DFT results

SOGGA predicts that the (11-20) surface of CaHgO2 (P63/mmc) (3.6 Å film) has a theoretical smallest direct gap of 2.830 eV.
HISS predicts that BiAsTe3 (P21/m) has a theoretical smallest direct gap of 1.201 eV and a hole mass (harmonic mean over directions) of 0.450 m_e.
HSEsol+SOC predicts that Ga2BAs2Sb (Imm2) has a theoretical smallest direct gap of 1.597 eV and a hole mass (harmonic mean over directions) of 0.145 m_e.
rev-vdW-DF2 predicts that a two-dimensional (2D) nanosheet of As2SSe2 (R-3m, No. 166) (1 layer thick) has a theoretical smallest direct gap of 1.113 eV.
HSE06@PBE predicts that Li2SiO3 (1 1 0) (Cmc21, No. 36) (9.3 Å thick layer) has a theoretical smallest direct gap of 5.885 eV.
HSE06 hybrid DFT gives CsBeBr3 (0 1 0) (Cmc21, No. 36) (7.1 Å thick layer) a theoretical smallest direct gap of 5.775 eV.
HSE12s predicts that Pb2CdSSe2 (Imm2) has a theoretical smallest direct gap of 1.598 eV.
r2SCAN+D3(BJ) predicts that a two-dimensional (2D) nanosheet of NbS3-I (P-1, No. 2) (number of layers: 2) has a theoretical smallest direct gap of 0.847 eV. As measured, bulk NbS3 (type II, P21/m) has a band gap of 0.38 eV (Peierls gap 2Δ of the charge-density-wave state).